Computed values

DFT (r2SCAN) predicts that Eu2Sc2Sn2O (space group I4/mmm) has an unsigned quadrupole coupling constant (QCC) of Sc of 5.96 MHz, a position of the highest-frequency peak in the scandium NQR spectrum of 1.28 MHz, a tin electric field gradient (Vzz) of -0.55 ×10²¹ V/m², an EFG asymmetry (Sn) of 0.00, an oxygen electric field gradient (Vzz) of -0.24 ×10²¹ V/m² and an EFG asymmetry (O) of 0.00. r2SCAN+rVV10 gives Cs2TaSI5 (space group I4mm) a calculated lowest direct bandgap including spin-orbit interaction of 0.96 eV. DFT (r2SCAN) gives YNbNi10 (space group Pmmm) a magnetic moment per atom of 0.27 Bohr magnetons per atom. DFT (r2SCAN) gives La6AgAl (space group I4/mmm) an absorption cross section per unit volume of a small sphere in water from 400 to 700 nm of 16 μm²/μm³ and an absorption cross section per unit volume of a small sphere in water from 700 to 1350 nm of 3.4 μm²/μm³. hybrid DFT (HSE06) predicts that ErPSe4 (space group P-1) (remark: 4f levels left out) has a calculated minimum vertical gap between the valence and conduction bands of 2.03 eV. r2SCAN+U gives MgMn2Ge4O12 (space group C2) an elastic constant C46 of -9.5 GPa. DFT (r2SCAN) gives KSr(BH4)3 (space group Pna21) an electron effective mass m* of 1.90 m₀. r2SCAN shifted to the HSE06 gap predicts that Rb2KIrF6 (space group C2/m) has a n(0) of 1.51, an ε_inf of 2.27, a n at 589 nm of 1.52, a birefringence in the long-wavelength limit of 0.003, a birefringence Δn at 589 nm of 0.003 and an Abbe no. of 80.